{"compound": "diamond-cubic Ge", "space_group": "Fd-3m", "system": "Ru on Ge's site, neutral", "method": "GGA-PBEsol", "remark": "from a small supercell, whose images affect the defect strongly; the host's gap nearly or wholly closes in this functional; sensitive to a small gap between the defect's levels", "radial force constant kr between Ru and each of its 4 nearest Ge neighbours [eV/Å²]": 9.8}